Relaxed structures from a DFT study of Li on Al's site in InAl3As4 (P-43m)

They can include metastable forms and reference structures, such as a clean host or a free molecule. Learned potentials proposed many of the starting structures, and made any amorphous part.

A periodic cell (Al35As48In12Li, charge -1, atomic moments summing to 0.5 μB), relaxed in r2SCAN:
96
Lattice="5.7807 11.5614 5.7807 5.7807 5.7807 -11.5614 -5.7807 11.5614 -5.7807" pbc="T T T"
Al 2.888 11.559 -14.444
Al 0.003 14.467 -14.449
Al 2.921 23.12 -14.417
As 4.264 13.074 -13.064
As 1.501 15.858 -13.062
In 0.004 11.581 -11.571
Al 2.879 14.46 -11.568
In -0.058 17.391 -11.604
Al 2.913 20.254 -11.57
In 5.78 23.134 -11.559
In 5.802 5.848 -11.498
Al 2.891 8.722 -11.531
In 5.721 11.535 -11.516
As 1.497 13.087 -10.052
As -1.508 15.842 -10.055
As 4.293 15.826 -10.063
As 1.517 18.842 -10.078
As 4.253 10.034 -10.035
As 4.3 21.613 -10.046
Al 0.005 8.669 -8.672
Li 5.738 8.651 -8.672
Al 2.892 11.54 -8.726
Al -2.878 11.568 -8.663
Al 5.796 14.431 -8.674
Al 0.001 14.471 -8.685
Al 2.896 17.336 -8.691
Al 8.688 17.335 -8.651
Al 0.014 20.224 -8.692
Al 5.791 20.234 -8.667
Al 2.896 23.117 -8.681
Al 2.871 5.771 -8.619
As 4.215 7.283 -7.314
As 1.513 10.048 -7.291
As 7.377 10.018 -7.326
As 4.278 13.045 -7.307
As -1.488 13.081 -7.296
As 1.52 15.835 -7.292
As 7.289 15.829 -7.279
As 4.274 18.845 -7.299
As 10.049 18.861 -7.266
As 1.507 21.619 -7.291
As 7.275 21.615 -7.289
As 4.262 24.643 -7.294
In 5.82 11.493 -5.863
Al 2.882 2.891 -5.772
Al 2.888 8.614 -5.797
Al -2.882 8.673 -5.773
In 0.009 11.56 -5.794
Al 2.902 14.431 -5.794
Al -2.866 14.457 -5.771
Al 8.681 14.454 -5.768
In 5.788 17.35 -5.779
In 0.022 17.356 -5.786
Al 2.901 20.236 -5.787
As 1.498 7.272 -4.256
As -1.469 10.036 -4.28
As 4.292 10.036 -4.313
As 7.28 13.041 -4.298
As -4.166 13.065 -4.267
As 1.521 13.056 -4.276
As 4.28 15.824 -4.289
As -1.471 15.853 -4.278
As 10.055 15.855 -4.269
As 7.29 18.842 -4.269
As 1.527 18.859 -4.269
As 4.283 21.626 -4.283
Al 0.005 2.89 -2.869
Al 2.881 5.764 -2.879
Al 0.002 8.646 -2.877
Al -2.858 11.548 -2.9
Al 2.9 11.522 -2.91
Al 0.014 14.445 -2.892
Al 5.767 14.417 -2.903
Al 2.897 17.328 -2.891
Al 0.026 20.255 -2.879
As 1.498 4.279 -1.476
As 4.283 7.287 -1.518
As 1.517 10.033 -1.502
As 4.255 13.048 -1.521
As -1.482 13.059 -1.501
As 1.51 15.835 -1.495
As 7.25 15.796 -1.509
As 4.272 18.842 -1.509
As -1.479 18.884 -1.507
As 1.515 21.643 -1.483
Al 2.9 8.652 0.01
In 0.024 11.556 0.001
In 5.784 11.565 -0.006
Al 2.895 14.44 0.006
In 5.78 17.334 0.006
As 1.523 7.264 1.508
As 4.288 10.056 1.507
As 1.521 13.06 1.523
As 7.285 13.061 1.517
As 4.273 15.829 1.513
As 1.51 18.855 1.51

A periodic cell (Al35As48In12Li, charge +1, atomic moments summing to 0.5 μB), relaxed in r2SCAN:
96
Lattice="5.7807 11.5614 5.7807 5.7807 5.7807 -11.5614 -5.7807 11.5614 -5.7807" pbc="T T T"
Al -0.002 14.479 -14.455
As 1.51 15.856 -13.072
As 4.282 13.054 -13.045
In -0.005 11.594 -11.577
Al 2.894 14.474 -11.574
In -0.022 17.391 -11.599
Al 2.935 20.251 -11.561
In 5.796 5.855 -11.513
Al 2.872 8.736 -11.549
In 5.743 11.532 -11.499
As 1.491 13.103 -10.071
As -1.524 15.847 -10.062
As 4.292 15.837 -10.063
As 1.518 18.847 -10.074
As 4.236 10.007 -10.006
As 4.306 21.629 -10.041
As 7.293 24.647 -10.047
Li 5.771 8.638 -8.67
Al -0.009 8.687 -8.679
Al -2.887 11.589 -8.67
Al 2.876 11.572 -8.731
Al 0.006 14.491 -8.69
Al 5.792 14.452 -8.676
Al 2.9 17.347 -8.688
Al 0.014 20.233 -8.691
Al 5.791 20.238 -8.673
Al 2.888 23.127 -8.683
As 4.172 7.254 -7.266
As 7.388 10.027 -7.3
As 1.497 10.068 -7.302
As -1.488 13.086 -7.304
As 4.278 13.054 -7.314
As 1.519 15.842 -7.295
As 7.288 15.842 -7.287
As 4.269 18.86 -7.301
As 10.05 18.871 -7.265
As 1.502 21.623 -7.294
As 7.268 21.633 -7.3
As 4.264 24.649 -7.303
In 5.797 11.512 -5.861
Al -2.885 8.684 -5.771
Al 2.862 8.676 -5.788
In 0.001 11.581 -5.791
Al 2.899 14.444 -5.8
Al -2.856 14.474 -5.777
Al 8.671 14.463 -5.784
In 0.027 17.367 -5.785
In 5.771 17.356 -5.796
Al 2.896 20.252 -5.788
As 1.488 7.27 -4.27
As -1.461 10.032 -4.281
As 4.286 10.044 -4.302
As 7.28 13.043 -4.312
As -4.159 13.065 -4.275
As 1.521 13.063 -4.285
As 4.271 15.834 -4.295
As -1.463 15.852 -4.28
As 10.053 15.857 -4.281
As 1.525 18.868 -4.272
As 7.266 18.856 -4.291
As 4.276 21.64 -4.285
Al 0.001 2.902 -2.875
Al -2.888 5.792 -2.886
Al 2.889 5.797 -2.881
Al 0.009 8.66 -2.868
Al 2.9 11.548 -2.907
Al -2.842 11.562 -2.901
Al 5.755 14.425 -2.924
Al 0.02 14.456 -2.891
Al -2.851 17.348 -2.87
Al 2.893 17.345 -2.893
Al 8.625 17.343 -2.89
Al 0.021 20.262 -2.881
As 1.499 4.283 -1.48
As 4.288 7.295 -1.509
As 1.525 10.041 -1.503
As -1.467 13.062 -1.501
As 4.264 13.058 -1.513
As 1.516 15.841 -1.501
As 7.24 15.806 -1.521
As -1.476 18.879 -1.499
As 4.271 18.856 -1.514
As 1.517 21.648 -1.484
Al 2.902 8.664 0.008
In 0.03 11.563 0.001
In 5.783 11.569 -0.006
Al 2.895 14.453 0.002
Al 8.657 14.461 -0.013
In 5.765 17.345 -0.007
In 0.013 17.361 0.004
As 1.518 7.269 1.518
As 4.286 10.057 1.511
As 1.523 13.066 1.517
As 7.277 13.078 1.508
As 4.275 15.835 1.511
Al 2.908 11.569 2.905

A periodic cell (Al35As48In12Li, charge +3, atomic moments summing to 0.4 μB), relaxed in r2SCAN:
96
Lattice="5.7807 11.5614 5.7807 5.7807 5.7807 -11.5614 -5.7807 11.5614 -5.7807" pbc="T T T"
Al 0.011 14.461 -14.464
As 4.263 13.055 -13.058
As 1.501 15.873 -13.061
Li 1.404 18.825 -13.01
Al 2.919 14.487 -11.572
Al 3.012 20.264 -11.457
In 5.607 11.464 -11.444
In -0.071 17.218 -11.414
As 7.229 13.016 -10.056
As 1.458 13.13 -10.106
As 4.286 15.847 -10.055
As 1.515 18.843 -10.072
As -1.616 15.786 -9.974
As 4.328 21.695 -10.033
As 5.75 8.832 -8.833
Al 2.938 5.775 -8.714
Al 5.807 14.482 -8.684
Al 2.908 17.336 -8.665
Al 0.008 20.235 -8.664
Al 5.781 20.224 -8.694
Al 2.877 23.139 -8.657
Al -0.023 14.468 -8.624
Al 2.692 11.847 -8.491
As 4.359 7.296 -7.294
As 7.317 10.042 -7.255
As 1.558 10.05 -7.336
As -1.529 13.059 -7.273
As 4.317 13.122 -7.26
As 1.506 15.851 -7.282
As 7.297 15.856 -7.288
As 4.276 18.872 -7.297
As 1.501 21.625 -7.288
As 7.249 21.691 -7.333
As 4.275 24.658 -7.303
Al 8.47 20.057 -6.064
In 0.003 5.803 -5.803
Al 2.942 8.713 -5.772
In 0.04 11.59 -5.789
In 5.766 11.563 -5.755
Al 8.666 14.444 -5.804
Al -2.876 14.495 -5.784
In 11.541 17.329 -5.784
In 0.009 17.369 -5.78
In 5.795 17.373 -5.801
Al 2.877 20.235 -5.789
In 5.731 23.135 -5.781
Al 2.897 14.504 -5.75
As 1.537 7.292 -4.311
As -1.431 9.999 -4.328
As 4.286 10.07 -4.252
As -4.238 13.038 -4.264
As 1.527 13.086 -4.266
As 7.298 13.071 -4.288
As -1.489 15.845 -4.283
As 10.062 15.82 -4.298
As 4.31 15.877 -4.272
As 1.508 18.864 -4.271
As 7.342 18.904 -4.265
As 4.255 21.629 -4.287
Al -2.869 5.803 -2.935
Al 0.046 8.639 -2.873
Al -2.766 11.459 -2.922
Al 2.897 11.577 -2.871
Al 0.013 14.471 -2.893
Al 5.802 14.47 -2.902
Al -2.876 17.346 -2.93
Al 2.896 17.357 -2.901
Al -0.008 20.237 -2.898
Al 5.766 20.266 -2.924
Al 2.872 23.13 -2.901
Al 2.833 5.809 -2.832
As 4.271 7.292 -1.51
As 1.508 10.06 -1.504
As -1.508 13.07 -1.508
As 4.289 13.094 -1.52
As 1.518 15.85 -1.515
As 7.309 15.882 -1.523
As -1.52 18.846 -1.524
As 4.292 18.869 -1.536
As 1.501 21.633 -1.507
As 1.428 4.282 -1.444
Al 2.861 8.641 -0.007
In 0.015 11.562 0.008
In 5.755 11.555 -0.013
Al 8.637 14.439 -0.027
Al 2.901 14.462 -0.015
In 0.033 17.384 -0.033
Al 2.893 20.229 -0.035
As 4.261 10.027 1.482
As 1.521 13.08 1.496
As 7.273 13.062 1.487
As 4.285 15.855 1.479
As 1.521 18.878 1.495
Al 2.885 11.534 2.848
Al 5.795 14.477 2.847
As 4.315 13.053 4.217

A periodic cell (Al17As24In6Li, charge +4), relaxed in HSE06 with forces of up to 0.11 eV/Å left:
48
Lattice="-5.7807 -5.7807 5.7807 -5.7807 5.7807 5.7807 -5.7807 0 -11.5614" pbc="T T T"
As -7.222 1.569 -7.344
Al -8.716 -2.812 -5.785
Al -8.688 2.956 -5.847
In -5.871 -0.083 -5.684
As -10.1 -4.245 -4.275
As -10.084 1.58 -4.275
As -7.382 -1.513 -4.229
As -11.661 -2.696 -3.076
Al -2.955 0.031 -2.957
Al -5.856 2.894 -2.951
Al -5.811 -2.875 -2.904
Al -8.716 0.047 -2.918
Al -11.614 3 -2.939
As -4.331 -1.445 -1.555
Li -10.213 -4.276 -1.501
As -7.345 -4.236 -1.531
As -10.1 -1.505 -1.529
As -7.357 1.548 -1.543
As -13.071 1.598 -1.502
As -10.109 4.353 -1.541
In -5.805 0.08 -0.069
Al -8.74 2.928 -0.055
In -11.619 0.024 -0.03
In -0.078 0.037 -0.015
Al -8.61 -2.82 0.059
As -10.106 -4.229 1.441
As -13.095 -1.5 1.431
As -10.127 1.55 1.434
As -1.561 -1.467 1.452
As -7.303 -1.368 1.48
As -4.312 1.588 1.513
As -7.384 4.3 1.461
Al -5.848 -2.792 2.815
Al -14.4 -0.041 2.838
Al -8.757 0.065 2.812
Al -2.875 0.069 2.806
Al -5.888 2.964 2.832
As -7.282 -4.253 4.188
As -4.28 -1.476 4.208
As -10.171 -1.416 4.18
As -7.418 1.565 4.229
Al -9.052 -3.158 5.387
In -5.586 0.309 5.483
Al -8.742 2.986 5.736
In -11.673 0 5.764
As -10.168 1.59 7.181
Al -9.067 0.419 8.953
As -10.113 -1.476 10.009

A periodic cell (Al17As24In6Li, charge +3, net moment 1 μB), relaxed in HSE06 with forces of up to 0.10 eV/Å left:
48
Lattice="-5.7807 -5.7807 5.7807 -5.7807 5.7807 5.7807 -5.7807 0 -11.5614" pbc="T T T"
As -7.242 1.563 -7.342
Al -8.739 -2.798 -5.832
Al -8.737 2.914 -5.849
In -5.89 -0.087 -5.698
As -10.162 1.508 -4.356
As -10.092 -4.243 -4.295
As -7.404 -1.515 -4.236
As -11.66 -2.683 -3.096
Al -2.951 0.036 -2.959
Al -5.851 2.905 -2.957
Al -11.588 2.968 -2.971
Al -5.817 -2.865 -2.912
Al -8.741 0.086 -2.949
As -4.33 -1.442 -1.555
As -7.353 1.553 -1.551
Li -10.218 -4.241 -1.484
As -7.343 -4.24 -1.531
As -10.086 -1.487 -1.539
As -13.068 1.598 -1.52
As -10.112 4.351 -1.55
In -5.795 0.093 -0.061
Al -8.735 2.937 -0.055
In -11.63 0.018 -0.039
In -0.095 0.032 -0.013
Al -8.597 -2.798 0.058
As -10.104 -4.227 1.426
As -13.118 -1.513 1.413
As -10.133 1.551 1.428
As -1.577 -1.475 1.466
As -7.291 -1.362 1.501
As -4.283 1.608 1.499
As -7.366 4.284 1.48
Al -5.805 -2.779 2.844
Al -14.407 -0.038 2.827
Al -8.737 0.104 2.836
Al -2.913 0.058 2.838
Al -5.863 2.931 2.866
As -7.282 -4.238 4.184
As -10.157 -1.411 4.173
As -4.348 -1.405 4.272
As -7.344 1.521 4.271
Al -8.931 -3.03 5.463
Al -8.715 2.962 5.703
In -11.665 -0.007 5.768
In -5.995 -0.083 5.852
As -10.161 1.598 7.17
Al -8.987 0.366 8.86
As -10.105 -1.457 10.004

A periodic cell (Al17As24In6Li, charge +2), relaxed in HSE06 with forces of up to 0.12 eV/Å left:
48
Lattice="-5.7807 -5.7807 5.7807 -5.7807 5.7807 5.7807 -5.7807 0 -11.5614" pbc="T T T"
As -7.251 1.541 -7.307
Al -8.774 -2.764 -5.855
Al -8.822 2.841 -5.815
In -5.881 -0.103 -5.692
As -10.351 1.336 -4.465
As -10.09 -4.241 -4.287
As -7.426 -1.506 -4.232
As -11.646 -2.717 -3.023
Al -8.802 0.114 -2.984
Al -11.592 2.922 -3.024
Al -5.813 -2.848 -2.92
Al -2.916 0.065 -2.945
As -4.314 -1.426 -1.56
As -7.356 1.545 -1.569
As -10.123 4.333 -1.577
As -7.332 -4.24 -1.536
As -10.061 -1.488 -1.507
As -13.095 1.601 -1.528
Li -10.162 -4.27 -1.438
In -5.711 0.18 -0.054
Al -8.721 2.95 -0.068
In -11.663 0.007 -0.042
In -0.124 0.069 -0.036
Al -8.552 -2.773 0.075
As -10.081 -4.223 1.42
As -13.147 -1.556 1.405
As -10.145 1.561 1.4
As -4.145 1.742 1.41
As -1.585 -1.458 1.461
As -7.229 -1.318 1.493
As -7.342 4.295 1.477
Al -11.606 -2.869 2.835
Al -5.76 -2.784 2.843
Al -14.404 -0.044 2.814
Al -8.733 0.138 2.825
Al -2.948 0.098 2.814
Al -5.808 2.905 2.828
As -7.301 -4.164 4.19
As -10.091 -1.435 4.152
As -7.283 1.513 4.247
As -4.391 -1.337 4.288
Al -8.506 -2.571 5.658
In -11.621 -0.036 5.722
Al -8.672 2.953 5.662
In -6.404 -0.432 5.849
As -10.139 1.593 7.134
Al -9.009 0.353 8.853
As -10.119 -1.461 10.025

A periodic cell (Al17As24In6Li, charge +1, net moment 1 μB), relaxed in HSE06:
48
Lattice="-5.7807 -5.7807 5.7807 -5.7807 5.7807 5.7807 -5.7807 0 -11.5614" pbc="T T T"
As -7.427 1.528 -7.285
Al -8.586 -2.838 -5.858
In -5.76 0.076 -5.854
Al -8.748 2.903 -5.764
In -11.626 -0.063 -5.7
As -9.813 -4.422 -4.434
As -7.247 -1.464 -4.325
As -10.104 1.494 -4.275
Li -11.509 -3.035 -2.975
Al -8.611 0.059 -2.96
Al -2.906 -0.009 -2.886
Al -11.56 2.914 -2.901
As -7.25 -4.277 -1.511
As -4.287 -1.508 -1.502
As -13.042 1.496 -1.548
As -7.275 1.527 -1.512
As -10.053 4.292 -1.52
As -9.875 -1.411 -1.43
Al -8.602 -2.931 0.035
In -11.59 -0.022 -0.032
In -5.8 -0.001 -0.006
In -0.126 0.036 0.035
Al -8.677 2.9 -0.011
As -10.046 -4.278 1.494
As -13.042 -1.552 1.475
As -7.284 -1.487 1.527
As -1.56 -1.49 1.548
As -10.053 1.49 1.476
As -4.343 1.516 1.517
As -7.3 4.273 1.515
Al -11.534 -2.896 2.88
Al -5.814 -2.894 2.918
Al -14.353 -0.061 2.921
Al -8.686 0.005 2.901
Al -2.986 0.008 2.904
Al -11.55 2.898 2.864
Al -5.828 2.893 2.933
As -7.352 -4.243 4.294
As -10.076 -1.496 4.27
As -4.332 -1.507 4.314
As -7.313 1.485 4.326
Al -8.74 -2.871 5.812
In -11.558 -0.011 5.798
Al -8.701 2.892 5.804
As -10.1 1.525 7.304
As -7.396 -1.544 7.369
Al -8.731 0.025 8.682
As -10.109 -1.453 10.104

A periodic cell (Al17As24In6Li, net moment 2 μB), relaxed in HSE06:
48
Lattice="-5.7807 -5.7807 5.7807 -5.7807 5.7807 5.7807 -5.7807 0 -11.5614" pbc="T T T"
As -7.303 -1.484 -10.029
As -7.423 1.518 -7.296
As -10.075 -1.539 -7.248
In -5.755 0.07 -5.868
Al -8.613 -2.905 -5.786
Al -8.737 2.884 -5.771
In -11.577 -5.702 -5.696
In -11.583 -0.078 -5.709
As -7.231 -1.468 -4.328
As -10.085 1.484 -4.258
As -9.936 -4.244 -4.244
Li -11.574 -2.904 -2.89
Al -8.611 0.021 -2.923
Al -2.89 -0.006 -2.889
Al -11.564 2.899 -2.891
As -7.235 -4.286 -1.515
As -9.902 -1.514 -1.525
As -4.274 -1.514 -1.512
As -13.044 1.489 -1.525
As -7.265 1.526 -1.519
As -10.034 4.291 -1.538
In -11.545 -0.073 -0.077
Al -8.603 -2.908 0.002
In -5.795 -0.009 -0.012
Al -8.669 2.899 -0.018
As -10.031 -4.272 1.484
As -13.051 -1.536 1.467
As -7.277 -1.497 1.523
As -10.051 1.476 1.459
As -4.328 1.498 1.515
As -7.286 4.27 1.511
Al -11.543 -2.895 2.86
Al -5.806 -2.893 2.919
Al -14.387 -0.008 2.867
Al -8.673 0.005 2.89
Al -2.961 -0.013 2.906
Al -11.543 2.89 2.853
Al -5.806 2.889 2.929
As -7.313 -4.269 4.301
As -10.068 -1.503 4.254
As -7.295 1.476 4.324
As -4.332 4.314 4.322
Al -8.738 -2.9 5.782
In -11.544 -0.009 5.79
Al -8.674 2.9 5.802
As -7.437 -1.516 7.314
As -10.082 1.529 7.301
Al -8.732 0.023 8.695

A periodic cell (Al17As24In6Li, charge -1, net moment 1 μB), relaxed in HSE06:
48
Lattice="-5.7807 -5.7807 5.7807 -5.7807 5.7807 5.7807 -5.7807 0 -11.5614" pbc="T T T"
As -7.304 -1.481 -10.027
Al -8.698 0.008 -8.594
As -7.33 1.516 -7.293
As -10.084 -1.53 -7.249
Al -8.622 -2.908 -5.793
In -5.826 0.032 -5.833
Al -8.702 2.816 -5.792
In -11.561 -5.735 -5.721
As -9.935 -4.271 -4.262
As -7.246 -1.516 -4.286
As -10.092 1.476 -4.265
Li -11.628 -2.9 -2.911
Al -8.632 0.002 -2.915
Al -2.89 0.001 -2.889
Al -11.559 2.89 -2.896
As -7.256 -4.298 -1.504
As -15.844 -1.484 -1.482
As -9.926 -1.54 -1.536
As -4.274 -1.513 -1.509
As -13.053 1.478 -1.54
As -7.265 1.52 -1.523
As -10.053 4.288 -1.515
In -11.55 -0.086 -0.086
Al -8.623 -2.901 0.008
In -5.778 0.008 0.003
Al -8.676 2.891 -0.022
As -10.044 -4.294 1.477
As -13.065 -1.548 1.46
As -7.269 -1.502 1.526
As -10.065 1.474 1.46
As -4.277 1.506 1.516
As -7.291 4.272 1.5
Al -11.544 -2.896 2.849
Al -5.795 -2.9 2.929
Al -14.401 -0.027 2.874
Al -8.672 0.011 2.883
Al -11.551 2.869 2.877
Al -5.781 2.904 2.9
As -10.069 -1.507 4.24
As -7.315 -4.273 4.308
As -7.289 1.519 4.269
Al -8.693 -2.836 5.798
In -11.539 -0.014 5.784
In -5.852 -0.041 5.814
Al -8.664 2.899 5.793
As -7.342 -1.515 7.297
As -10.083 1.534 7.291
Al -8.688 -0.006 8.619

A periodic cell (Al17As24In6Li, charge -2), relaxed in HSE06:
48
Lattice="-5.7807 -5.7807 5.7807 -5.7807 5.7807 5.7807 -5.7807 0 -11.5614" pbc="T T T"
As -7.288 -1.481 -10.044
Al -8.684 -0.005 -8.596
As -7.313 1.508 -7.309
As -10.069 -1.54 -7.242
Al -8.666 -2.97 -5.756
In -5.845 0.016 -5.817
Al -8.679 2.811 -5.801
As -7.29 -1.515 -4.269
As -10.072 1.483 -4.253
As -10.037 -4.269 -4.248
Li -11.569 -2.884 -2.893
Al -5.797 -2.886 -2.882
Al -2.893 0.017 -2.891
Al -11.564 2.885 -2.89
Al -8.667 -0.01 -2.84
As -7.299 -4.284 -1.507
As -10.018 -1.52 -1.526
As -4.275 -1.501 -1.501
As -13.054 1.484 -1.526
As -7.262 1.54 -1.509
As -10.055 4.298 -1.518
Al -8.67 -2.832 -0.015
In -17.277 0.018 0.034
In -11.511 -0.041 -0.048
In -5.787 0.009 0.008
Al -8.686 2.905 -0.01
As -10.045 -4.286 1.468
As -13.055 -1.536 1.461
As -7.275 -1.499 1.537
As -10.072 1.521 1.506
As -4.267 1.497 1.507
As -7.288 4.282 1.501
Al -11.549 -2.89 2.845
Al -14.444 -0.004 2.814
Al -5.799 -2.891 2.936
Al -8.673 0.028 2.891
Al -5.769 2.895 2.883
As -10.069 -1.501 4.244
As -7.301 -4.287 4.313
As -7.275 1.523 4.275
As -4.272 4.265 4.269
Al -8.675 -2.833 5.798
In -11.556 0.01 5.77
In -5.83 -0.039 5.823
Al -8.66 2.904 5.795
As -7.325 -1.516 7.302
As -10.083 1.537 7.292
Al -8.676 -0.01 8.621

A periodic cell (Al17As24In6Li, charge -1, net moment 1 μB), relaxed in HSE06:
48
Lattice="-5.7807 -5.7807 5.7807 -5.7807 5.7807 5.7807 -5.7807 0 -11.5614" pbc="T T T"
As -7.32 -1.497 -10.01
Al -8.713 0.012 -8.596
As -7.334 1.508 -7.303
Al -8.607 -2.865 -5.8
In -5.828 0.045 -5.819
Al -8.689 2.822 -5.792
As -9.884 -4.374 -4.359
As -7.248 -1.495 -4.265
As -10.08 1.489 -4.265
Li -11.633 -2.905 -2.905
Al -8.661 -0.001 -2.875
Al -2.903 0.006 -2.889
Al -11.556 2.882 -2.89
As -9.965 -1.578 -1.572
As -7.263 -4.277 -1.492
As -15.843 -1.482 -1.483
As -4.291 -1.503 -1.504
As -13.051 1.483 -1.52
As -7.269 1.522 -1.515
As -10.064 4.288 -1.501
In -11.509 -0.089 -0.097
Al -8.654 -2.869 0.003
In -5.79 0.013 0.015
In -0.061 0.013 0.028
Al -8.674 2.895 -0.011
As -10.052 -4.279 1.49
As -13.053 -1.532 1.454
As -7.286 -1.497 1.531
As -10.066 1.48 1.461
As -4.292 1.519 1.525
As -7.292 4.285 1.505
Al -11.554 -2.887 2.862
Al -5.8 -2.888 2.92
Al -14.38 -0.047 2.911
Al -8.675 0.025 2.892
Al -11.55 2.869 2.874
Al -5.796 2.908 2.909
As -10.07 -1.499 4.245
As -7.329 -4.256 4.292
As -4.314 -1.521 4.315
As -7.293 1.522 4.292
Al -8.703 -2.832 5.803
In -11.547 -0.005 5.784
In -5.849 -0.03 5.832
Al -8.683 2.904 5.797
As -7.342 -1.52 7.295
As -10.084 1.528 7.3
Al -8.676 -0.002 8.627

A periodic cell (Al17As24In6Li), relaxed in HSE06:
48
Lattice="-5.7807 -5.7807 5.7807 -5.7807 5.7807 5.7807 -5.7807 0 -11.5614" pbc="T T T"
As -7.309 -1.462 -10.028
As -10.08 -1.514 -7.249
As -7.435 1.536 -7.222
Al -8.587 -2.885 -5.832
In -5.773 0.071 -5.839
In -11.581 -5.695 -5.716
Al -8.764 2.901 -5.733
As -9.906 -4.231 -4.313
As -7.249 -1.482 -4.306
As -10.117 1.466 -4.241
Li -11.596 -2.975 -2.911
Al -8.65 -0.01 -2.904
Al -2.898 -0.003 -2.886
Al -11.57 2.922 -2.892
Al -5.789 2.883 -2.927
As -7.25 -4.27 -1.499
As -9.937 -1.569 -1.515
As -4.279 -1.509 -1.5
As -13.026 1.466 -1.547
As -7.288 1.518 -1.523
As -10.047 4.311 -1.531
In -11.525 -0.086 -0.077
Al -8.611 -2.889 0.025
In -5.802 0.002 -0.007
Al -8.682 2.9 -0.021
As -10.037 -4.272 1.493
As -13.064 -1.512 1.473
As -7.268 -1.499 1.537
As -10.056 1.481 1.472
As -4.321 1.515 1.507
As -7.3 4.27 1.506
Al -5.796 -2.895 2.93
Al -14.4 0.022 2.879
Al -8.684 -0.005 2.892
Al -2.95 0.027 2.916
Al -11.546 2.89 2.87
Al -5.815 2.893 2.92
As -10.096 -1.505 4.244
As -7.327 -4.264 4.298
As -7.309 1.487 4.306
As -4.321 4.311 4.305
Al -8.744 -2.868 5.768
In -5.844 -0.077 5.845
In -11.55 -0.004 5.795
Al -8.677 2.904 5.805
As -7.408 -1.562 7.3
As -10.078 1.529 7.305
Al -8.704 -0.005 8.657

A periodic cell (Al17As24In6Li, net moment 2 μB), relaxed in HSE06:
48
Lattice="-5.7807 -5.7807 5.7807 -5.7807 5.7807 5.7807 -5.7807 0 -11.5614" pbc="T T T"
As -7.459 1.484 -7.26
As -10.091 -1.533 -7.241
In -5.747 0.062 -5.854
Al -8.611 -2.895 -5.797
Al -8.758 2.898 -5.755
In -11.585 -5.704 -5.704
In -11.609 -0.078 -5.7
As -9.921 -4.263 -4.263
As -7.242 -1.463 -4.321
As -10.102 1.482 -4.254
Li -11.589 -2.956 -2.89
Al -8.627 0.023 -2.912
Al -2.894 0.003 -2.887
Al -11.574 2.906 -2.89
As -7.244 -4.283 -1.507
As -9.926 -1.526 -1.545
As -4.276 -1.507 -1.51
As -13.047 1.486 -1.528
As -7.273 1.531 -1.52
As -10.038 4.295 -1.536
In -11.541 -0.072 -0.084
Al -8.613 -2.887 -0.002
In -5.804 -0.004 -0.016
Al -8.678 2.899 -0.013
As -10.034 -4.265 1.481
As -13.049 -1.531 1.463
As -7.28 -1.487 1.524
As -1.531 -1.478 1.525
As -10.065 1.48 1.462
As -4.33 1.501 1.506
As -7.294 4.276 1.511
Al -11.55 -2.892 2.861
Al -5.816 -2.89 2.92
Al -14.381 -0.011 2.873
Al -8.682 0.013 2.892
Al -2.982 -0.02 2.896
Al -11.549 2.893 2.859
Al -5.809 2.893 2.924
As -7.321 -4.261 4.311
As -10.08 -1.495 4.254
As -7.292 1.481 4.317
As -4.332 4.321 4.316
Al -8.738 -2.874 5.79
In -11.548 -0.004 5.795
Al -8.677 2.897 5.796
As -7.42 -1.534 7.341
As -10.089 1.539 7.303
Al -8.729 0.023 8.678

A periodic cell (Al17As24In6Li, charge +1, net moment 1 μB), relaxed in HSE06:
48
Lattice="-5.7807 -5.7807 5.7807 -5.7807 5.7807 5.7807 -5.7807 0 -11.5614" pbc="T T T"
As -10.083 4.302 -7.253
As -7.487 1.344 -7.114
Al -8.622 -2.86 -5.804
In -11.563 0.005 -5.763
In -5.685 0.006 -5.781
Al -8.741 2.931 -5.716
As -9.931 -4.323 -4.328
As -7.266 -1.474 -4.295
As -10.086 1.5 -4.241
Li -11.665 -2.983 -2.881
Al -8.643 0.021 -2.898
Al -2.892 -0.01 -2.891
Al -11.576 2.907 -2.881
As -9.991 -1.524 -1.555
As -7.254 -4.264 -1.508
As -4.28 -1.506 -1.507
As -13.049 1.501 -1.505
As -7.267 1.522 -1.513
As -10.029 4.275 -1.528
In -11.525 -0.037 -0.059
Al -8.642 -2.878 -0.018
In -5.796 -0.005 -0.01
In -0.054 0.036 0.032
Al -8.66 2.89 -0.01
As -10.018 -4.253 1.503
As -13.029 -1.505 1.479
As -7.287 -1.488 1.513
As -1.527 -1.496 1.519
As -10.054 1.499 1.476
As -4.313 1.511 1.511
As -7.286 4.276 1.505
Al -11.546 -2.892 2.876
Al -5.819 -2.893 2.9
Al -14.384 -0.012 2.905
Al -8.676 0.014 2.884
Al -2.978 -0.04 2.865
Al -11.542 2.89 2.872
Al -5.802 2.901 2.906
As -7.317 -4.272 4.284
As -10.069 -1.485 4.257
As -4.319 -1.531 4.302
As -7.306 1.51 4.29
Al -8.724 -2.906 5.767
In -11.559 -0.004 5.782
Al -8.686 2.895 5.795
As -7.419 -1.413 7.223
As -10.09 1.526 7.289
Al -8.723 0.047 8.713
